{"formula": "hydroxylated monoclinic HfO2(-111), with 2.3 terminal OH and 2.3 bridging OH per nm²", "case": "surface O atom (bonded to Hf, and to Si of the adsorbate; accepting an H bond from O; level with the adsorbate-free surface's top heavy atom) beside the adsorbed product of the step O-SiH2(NEt2)* + H2O → O-SiH2(OH)* + HNEt2 (earlier: SiH2(NEt2)2 binds at O-H and loses NEt2 as HNEt2), coverage 0.76 per nm²", "xc": "PBEsol ΔSCF on r2SCAN+rVV10 geometries", "remark": "its lab check passed, but had no case like this; the product may have lower forms", "E_B(O 1s) (adsorbate-free surface E_vac = 0, calibrated to one experimental line) [eV]": 535.41, "O 1s relative binding energy (substrate line set to zero) [eV]": 0.06}